DFT results

At the r2SCAN with hybrid band edges level, amorphous Zr0.9Dy0.1O1.95 on 4H-SiC (remark: a learned potential made the glass; this method failed a lab check: barrier for electrons; 4f levels left out) shows an electron barrier of 0.326 eV.
At the r2SCAN+rVV10 with HSE06 band edges level, YbPd(110) on CaO₂(001) (remark: this method failed a lab check: a barrier's change between two metals on one substrate) shows an electron barrier of 1.74 eV and a hole barrier of 3.37 eV.
At the r2SCAN with HSE06 band edges level, ScB₂/Ga₂AsP(110) (remark: this method failed its lab check) shows an electron barrier of 0.92 eV and a hole barrier of 0.89 eV.
At the r2SCAN+rVV10 with HSE06 band edges level, TiAl(101)/β-silicon nitride-type Si₃N₄(0001) shows an electron barrier of 3.57 eV.